crystal	space group	functional	result
triclinic C₂₁H₁₅N₃O	P1̄, No. 2	r2SCAN+rVV10	electron mass (at 2° from a) 6.8 m_e
monoclinic C₈H₈N₄O₂S	Cc, No. 9	r2SCAN+rVV10	electron mass (along c) 3.2 m_e; electron mass (along b) 9.2 m_e; electron mass (normal to the bc plane) 27 m_e
monoclinic RbAuSiS₃	C2/m, No. 12	r2SCAN+rVV10	electron mass (along b) 0.20 m_e; electron mass (along c) 0.47 m_e; electron mass (normal to the bc plane) 2.1 m_e
MgTeCl6	C2/m	r2SCAN+rVV10	electron mass (along [101]) 0.40 m_e; electron mass (along [10−1]) 2.3 m_e; electron mass (along b) 6.8 m_e
monoclinic Ga₂AlTe₃	C2/m, No. 12	r2SCAN+rVV10	electron mass (along b) 0.21 m_e; electron mass (at 5° from a) 0.37 m_e; electron mass (at 5° from the normal to the ab plane) 0.51 m_e
rhombohedral TlRh(CO₃)₂	R3̄, No. 148	DFT-r2SCAN	electron mass (in the ab plane) 4.4 m_e; electron mass (along c) 34 m_e
tetragonal Cs₂AmF₈	I4/mmm, No. 139	DFT-r2SCAN	electron mass (in the ab plane) 27 m_e; electron mass (along c) 19 m_e
C14H18N2O4S	P-1	r2SCAN+rVV10	electron mass (at 6° from the normal to the bc plane) 3.6 m_e; electron mass (at 5° from [011]) 6.7 m_e; electron mass (at 16° from [01−1]) 8.2 m_e
orthorhombic Sn(CH₃)₂(SCN)₂	Pmmn, No. 59	r2SCAN+rVV10	electron mass (along c) 0.81 m_e; electron mass (along b) 1.2 m_e; electron mass (along a) 7.8 m_e
monoclinic Ca₂LaPaBi₄	P2/m, No. 10	r2SCAN+rVV10	electron mass (along b) 2.1 m_e; electron mass (at 6° from [101]) 2.8 m_e; electron mass (at 5° from [10−1]) 14 m_e
Li8PuS6	R-3	DFT-r2SCAN	electron mass (in the ab plane) 12 m_e
monoclinic nickel(II) aluminate (NiAl₂O₄)	Cm, No. 8	r2SCAN+U	electron mass (along b) 6.9 m_e
monoclinic KLuGeS₃	P2₁/m, No. 11	r2SCAN+rVV10	electron mass (along b) 0.18 m_e; electron mass (at 13° from a) 4.5 m_e; electron mass (at 13° from the normal to the ab plane) 14 m_e
monoclinic BaAgBr₃	C2/m, No. 12	r2SCAN+rVV10	electron mass (at 9° from [101]) 0.31 m_e; electron mass (across that direction) 0.40 m_e
triclinic C₁₅H₉ClN₄O	P1̄, No. 2	r2SCAN+rVV10	electron mass (at 18° from the normal to the ab plane) 6.0 m_e
monoclinic K₂MgUS₄	P2/m, No. 10	r2SCAN+rVV10	electron mass (at 2° from a) 2.1 m_e; electron mass (along b) 2.5 m_e
LiSrAs	Pnma	DFT-r2SCAN	electron mass (along b) 0.23 m_e; electron mass (along a) 0.91 m_e; electron mass (along c) 1.3 m_e
monoclinic C₈H₁₀K₄O₁₃	C2, No. 5	r2SCAN+rVV10	electron mass (at 9° from c) 6.4 m_e; electron mass (along b) 10 m_e; electron mass (at 9° from the normal to the bc plane) 20 m_e
trigonal MnPt₂O₆	P3̄1m, No. 162	DFT-r2SCAN	electron mass (in the ab plane) 1.5 m_e; electron mass (along c) 0.67 m_e
monoclinic C₂₆H₃₂N₂O₁₃	C2, No. 5	r2SCAN+rVV10	electron mass (along b) 0.96 m_e; electron mass (along a) 7.4 m_e
hexagonal caesium auride oxide (Cs₃AuO)	P6₃/mmc, No. 194	r2SCAN+rVV10	electron mass (in the ab plane) 0.39 m_e; electron mass (along c) 1.6 m_e
orthorhombic Sr₂(PO₄)Cl	Pbcm, No. 57	DFT-r2SCAN	electron mass (along a) 0.47 m_e; electron mass (along b) 0.50 m_e; electron mass (along c) 0.56 m_e
hydroboracite (CaMgB₆O₈(OH)₆·3H₂O)	-	DFT-r2SCAN	electron mass (at 13° from the normal to the ab plane) 0.57 m_e; electron mass (across that direction) 0.61 m_e
monoclinic Ag₂F₅	C2/m, No. 12	DFT-r2SCAN	electron mass (at 5° from a) 0.70 m_e; electron mass (at 5° from the normal to the ab plane) 2.4 m_e; electron mass (along b) 15 m_e